Ge2AsP (#8), two-dimensional (2D) nanosheet, number of layers: 1 by PBE+D3(BJ) → calculated band gap E_g 1.57 eV
TiSiN2O (#8) by PBE → direction-averaged optical dielectric constant 5.365, isotropically averaged refractive index n(λ → ∞) 2.316
MnP-type PdGe (Pnma), (001) surface, 9.3 Å film by r2SCAN → workfunction 4.63 eV
TaGaSr2O6 (#87), (100) face, 11.1 Å thick film by PBEsol → conduction band minimum below the vacuum level 2.64 eV
SnHfS4 (#164), neutral vacant Hf site, 24-atom host supercell by PBE → cell spin magnetic moment 1.926 μB, largest on-site spin moment 0.486 μB
Co4TiSc (#216), neutral vacant Co site, 24-atom host supercell by PBE (remark: doubtful) → average outward breathing displacement of the defect's nearest neighbours -0.031 Å, maximum host-atom displacement 0.085 Å
W2NbTaS8 (#1) by PBE+D3(BJ) (remark: doubtful) → average DOS within approximately ±0.4 eV of the Fermi level 0.408 states/eV per atom
Ru2VTa (#123), (110) face, 10.3 Å thick film by PBEsol → average DOS within approximately ±0.2 eV of the Fermi level 1.062 states/eV per atom
NbWSe4, sheet by WC → workfunction 5.46 eV
beta-brass (ZnCu), (110) face, 12.5 Å thick film by PBE → average nearest-neighbor distance ⟨d_NN⟩ 2.567 Å, slab thickness between the outermost nuclei 10.82 Å, minimum distance between any two atoms 2.556 Å
AuNa2 (#140) by PBE → E_form -0.29 eV atom⁻¹
In2Ga3As4Sb (Cm), (010) surface, 6.3 Å film by PBEsol → calculated band gap E_g 0.23 eV